Compound & System & Method & Remark & Binding energy to the surface (negative if bound) [eV] \\
\hline
dichloro(tetramethylethylenediamine)cobalt adsorbed on α-cristobalite SiO2(101) with 4.9 single silanols per nm² & coverage 0.61 per nm², intact & ωB97M-V//r2SCAN+rVV10 & the same calculation in r2SCAN+rVV10 missed its lab check & -1.29 \\
adsorbed PH$_3$ on clean NiAl(110) & undissociated, 1.08 molecules/nm² & rev-vdW-DF2 & the same calculation in r2SCAN+rVV10 missed its lab check & -0.92 \\